At the r2SCAN+D3(BJ) level, the barium gold arsenide BaAuAs in P-6m2 shows an electronic density of states near the Fermi level (within about 0.4 eV) of 0.184 states/eV per atom.
At the DFT-HSE06 level, BaCaIn2O2Sr4 in I4/mmm shows an electronic density of states near the Fermi level (within about 0.4 eV) of 0.504 states/eV per atom and a highest phonon frequency at q = 0 for the cell used in the calculation of 303.2 1/cm.
According to DFT-PBEsol, Hf2Zr8CuAu intermetallic in I4/mmm has an electronic density of states near the Fermi level (within about 0.4 eV) of 1.084 states/eV per atom, a highest phonon frequency at q = 0 for the cell used in the calculation of 207.9 1/cm and a mixing energy relative to HfZr4Cu and HfZr4Au in the P4/mmm structure of 5.058 meV per atom.
According to AM05, gamma′-Co3Nb has an electronic density of states near the Fermi level (within about 0.4 eV) of 1.140 states/eV per atom.